| Compound | Case | Method | Remark | Optical (vertical) transition level ε_opt(+2→+1) above the valence band edge of Si [eV] | Lattice relaxation energy following the vertical +2 → +1 transition [eV] | Optical (vertical) transition level ε_opt(+1→+2) above the valence band edge of Si [eV] | Lattice relaxation energy following the vertical +1 → +2 transition [eV] | ΔQ = (Σ mi ΔR_i²)^½ between charge states +2 and +1 [amu^½ Å] |
|---|---|---|---|---|---|---|---|---|
| near-interface Si vacancy in SiO₂/Si(110) | 8.6 Å into the Si from interface 1, Si coordination 4 | HSE06 hybrid DFT | one site in one model; one charge is only metastable; this method missed its lab check | 0.03 | 0.17 | -0.36 | 0.22 | 4.7 |